gas-phase dissociative electron attachment e⁻ + GaMe2(NEt2) → GaMe(NEt2) + CH3⁻ | ωB97M-V//ωB97X-D3(BJ) (remark: not checked against measurements) | thermochemical threshold energy at 0 K 3.25 eV
monoclinic zirconia, interstitial Ta (Ta_i) | HSE06 (remark: a lower state may be missing; an unsure finite-size correction; this method missed its lab check on levels) | zero phonon line (electron capture at charge +5) 2.92 eV | relaxation energy (electron capture at charge +5) 0.99 eV | mean phonon energy (electron capture at charge +5) 73 meV | lower bound on the Huang Rhys factor (electron capture at charge +5) 13.6 | classical barrier to nonradiative capture (electron capture at charge +5) 0.94 eV | emission peak if radiative (electron capture at charge +5) 1.93 eV
amorphous InGaZnO4 with a low mass density of 5.53 g cm⁻³, O atom (bonded to 3 In and 1 Ga; 3.37 Å from the defect) at an O vacancy (charge 0; the missing O was bonded to 3 In and 1 Ga; nearest metals In at 1.5 Å, Ga at 1.8 Å, In at 2.6 Å, In at 2.7 Å and Ga at 3.2 Å) | r2SCAN (remark: not checked against measurements; a learned potential made the glass; includes a lasting rearrangement of the glass; with the core hole its sign may differ) | initial-state O 1s binding-energy shift (relative to its element's mean in the defect-free film) 0.07 eV | initial-state O 1s binding-energy shift (relative to the same atom without the defect) 0.11 eV
atomic Rh adsorbed on Rh(111) precovered with 9.9 AlF per nm², surface cell area 1.01 nm² | rev-vdW-DF2 | shortest bond from adsorbate Rh to surface Rh 2.62 Å
isolated system of one neutral potassium atom and one neutral scandium atom, Φ = V/VC, with VC the bare-nucleus Coulomb repulsion, lowest electronic state found | scalar-relativistic r²SCAN (remark: not checked against measurements) | screening function (1.1 Å apart) 0.0119 | screening function (1.2 Å apart) 0.00901 | screening function (1.3 Å apart) 0.00687 | screening function (1.4 Å apart) 0.00519 | screening function (1.5 Å apart) 0.00390 | screening function (1.6 Å apart) 0.00291
cyclo[CH(SiI)CHCHCHCH](a) → cyclo[CH(Si)CHCHCHCH](a) + I(a) step on a Mo3Si(110) slab with Si termination | harmonic transition-state theory on optB88-vdW//rev-vdW-DF2 (remark: the same calculation in rev-vdW-DF2 missed its lab check on barriers) | log10 of the forward rate constant in s⁻¹ (200 °C) 12.2 | log10 of the forward rate constant in s⁻¹ (300 °C) 12.7 | log10 of the forward rate constant in s⁻¹ (400 °C) 13.0 | log10 of the backward rate constant in s⁻¹ (300 °C, per site at unit coverages) 11.0
zircon (ZrSiO4), Zr-site vacancy (VZr), charge +1, spin 1/2, about C1 symmetry, nucleus: O with 2 O at 1.42 to 1.43 Å, part of the defect, 2.97 Å from the atom with the most spin | HSE06 (remark: the state is in doubt) | isotropic ¹⁷O hyperfine coupling a 0.36 MHz | axial ¹⁷O hyperfine coupling b (A∥ = a + 2b) -0.35 MHz | quadrupole coupling eQVzz/h of ¹⁷O 25.5 MHz | field-gradient asymmetry η 0.44 | net spin on the atom (in its Voronoi cell) 0.000 electrons
ZnO (wurtzite), Ca content 25% of cation sites, (0001) film, εxx = εyy = +1%, single SQS cell (Zn36Ca12O48), single ferroelectric domain | r²SCAN+rVV10 (remark: this method missed its lab check) | piezoelectric constant d33,f of a clamped film (along its normal) 14.26 pm/V